Calculated properties

amorphous form of InGaZnO4, Ga atom (with a share of the trapped electrons; neighbours O at 1.88, 1.90, 2.05 and 2.16 Å; nearest metal Zn at 2.91 Å; 1.86 Å from the defect) at an O vacancy (charge 0; the missing O was bonded to 1 In, 1 Ga and 1 Zn; nearest metals Zn at 1.6 Å, Ga at 1.9 Å, In at 1.9 Å, Ga at 2.6 Å and Ga at 3.0 Å) by LAK ΔSCF on r2SCAN geometries (remark: not checked against measurements; a learned potential made the glass) → ΔBE(Ga 2p) relative to the Ga mean in the defect-free film -0.53 eV